bare Cu(100), Si atom (in Cl5Si2; bonded to 2 Cl and Si, and to 2 Cu of the surface) of reacted Si2Cl6 (split into Cl5Si2 (on Cu) and Cl (on Cu)), coverage 0.99 per nm²
functional: RPBE ΔSCF on r²SCAN+rVV10 geometries
remark: not checked against measurements; other products may be lower
Si 2p3/2 CLS (reference: Si bonded to 3 Cl and Si in Si₂Cl₆ gas, adsorbate-free surface WF added): -3.63 eV

hydroxylated (1̄11) surface of monoclinic ZrO₂ with 4.5 bridging OH groups per nm², Si atom (bonded to 4 Cl, and to 2 O of the surface) of intact adsorbed SiCl4, adsorption density 0.75 nm⁻²
functional: HSE06 ΔSCF on r²SCAN+rVV10 geometries
remark: not checked against measurements; partly dissociated, with a bond stretched by over 18%; a bond of the surface opens
ΔEB(Si 2p3/2) relative to Si bound to 4 Cl in SiCl₄(g): -2.39 eV

(0001) surface of β-Si₃N₄ with OH and NH coverages of 6.0 and 6.0 nm⁻², Si atom (bonded to 3 Cl and Si) of intact adsorbed Si2Cl6, adsorption density 0.67 nm⁻²
functional: PBEsol ΔSCF on r²SCAN+rVV10 geometries
remark: not checked against measurements; the surface is metastable, as it has a lower form; partly dissociated, with a bond stretched by over 18%; a bond of the surface opens
Si 2p3/2 core-electron binding energy shift (ΔCEBE) relative to Si bound to 3 Cl and Si in an isolated Si₂Cl₆ molecule: -1.08 eV

α-cristobalite SiO₂(101) slab with single (Q3) silanols at a coverage of 4.9 nm⁻², Si atom (in C6H18SbSi2Zn; bonded to 3 C and Sb; one of 2 alike) of the adsorbed product of the step O-ZnCl* + Sb(SiMe3)3 → O-Zn(Sb(SiMe3)2)* + SiMe3Cl (earlier: ZnCl2 binds at O-H and loses Cl as HCl), adsorption density 0.61 nm⁻²
functional: r²SCAN ΔSCF on r²SCAN+rVV10 geometries
remark: not checked against measurements; the product may have lower forms; less sure, as electrons probably drifted into a level that the hole pulls down
core-level Si 2p3/2 binding-energy shift (relative to Si bonded to 3 C and Sb in gaseous Sb(SiMe3)3): 0.09 eV
final-state (screening) part of the Si 2p3/2 shift (relative to Si bonded to 3 C and Sb in gaseous Sb(SiMe3)3): -0.49 eV

OH/H-terminated Ge(100)-(2×1) (one of each per dimer, all OH on the same side of the dimer row), Si atom (in SiH4, which has no bond to the surface; bonded to 4 H) of reacted Si2H6 (split into H3OSi (with OH from the slab, on Ge) and H4Si (with no bond to the surface)), adsorption density 0.78 nm⁻²
functional: PBEsol ΔSCF on r²SCAN+rVV10 geometries
remark: not checked against measurements; other products may be lower
Si 2p3/2 core-electron binding energy shift (ΔCEBE) relative to Si bound to 3 H and Si in an isolated Si₂H₆ molecule: -1.30 eV

pristine Mo(110), Si atom (in C2H6NSi; bonded to N, and to 3 Mo of the surface) of reacted SiH3(NMe2) (split into C2H6NSi (on Mo) and 3 × H (on Mo)), adsorption density 0.89 nm⁻²
functional: PBEsol ΔSCF on r²SCAN+rVV10 geometries
remark: not checked against measurements; other products may be lower
core-level Si 2p3/2 binding-energy shift (relative to Si bonded to 3 H and N in gaseous SiH3(NMe2), after adding the adsorbate-free surface's work function): -2.67 eV

clean anatase TiO₂(101) surface, Si atom (bonded to O and 3 C) of intact adsorbed SiMe3(OMe), adsorption density 0.86 nm⁻²
functional: PBEsol ΔSCF on r²SCAN+rVV10 geometries
remark: not checked against measurements
core-level Si 2p3/2 binding-energy shift (relative to Si bonded to O and 3 C in gaseous SiMe3(OMe)): 0.33 eV